Task: estimate the GAM result for Ca₂Mn₃ReO₁₆ (space group Cm) (remark: doubtful: it includes the strain energy of another functional's geometry).
Answer: energy of mixing from CaMn2O8 and CaRe2O8 in the P-3m1 structure 0.435 meV/atom

Q: What does HSE06+D3(BJ) give for CaMnReO₈ (space group Cm) (remark: doubtful: it includes the strain energy of another functional's geometry)?
A: The energy of mixing from CaMn2O8 and CaRe2O8 in the P-3m1 structure is -2.204 meV/atom.